Computed values

Task: estimate the LDA result for an isolated sheet of HfS₂ (+4% uniaxial strain along the shortest lattice vector).
Answer: theoretical band gap 1.11 eV